Simulation summary

At the revPBE+D3(BJ) level, ordered Mg0.5Cd0.5In2O4 (F-43m, #216) (remark: doubtful) shows a directionally averaged hole effective mass (harmonic mean) of 7.449 m₀.
At the DFT-PBEsol level, the (10-10) face of ZrN (zirconium mononitride) (P6_3/mmc, #194) (11.0 Å thick film) shows a surface formation energy of 1.75 J/m^2.